First-principles data

HSE06 predicts that Mn2ScInO6 (R3) has a calculated direct band gap of 1.69 eV. HSE06 gives Sr2CaAl2Sb4 (C2/m) a calculated direct band gap of 0.27 eV, a calculated band gap with SOC of 0.17 eV and a calculated SOC-corrected minimum direct gap of 0.24 eV. HSE06 predicts that RbTl2TaBr8 (P2/m) has a calculated direct band gap of 1.75 eV, a calculated band gap with SOC of 1.66 eV and a calculated SOC-corrected minimum direct gap of 1.70 eV. HSE06 predicts that Cs3Mn2Cl2F5 (I4/mmm) has a calculated direct band gap of 5.88 eV. HSE06 gives NaCuPS4 (I4/mcm) a calculated direct band gap of 1.66 eV. HSE06 predicts that NiF3 (C2) has a calculated direct band gap of 2.11 eV. HSE06 gives BiICl4 (C2/c) a calculated direct band gap of 3.27 eV, a calculated band gap with SOC of 2.42 eV and a calculated SOC-corrected minimum direct gap of 2.51 eV. r2SCAN+U predicts that Ca2FeCrO5 (Pnma) has a calculated direct band gap of 1.73 eV. HSE06 gives Sr2MnAmO6 (Fm-3m) a calculated direct band gap of 2.32 eV. HSE06 predicts that K6NiCl8 (Fm-3m) has a calculated direct band gap of 5.05 eV. HSE06 predicts that Y2CrO5 (Pnma) has a calculated direct band gap of 2.94 eV. HSE06 predicts that Co(C10H8N2)(C2O4) (C2) has a calculated direct band gap of 3.14 eV.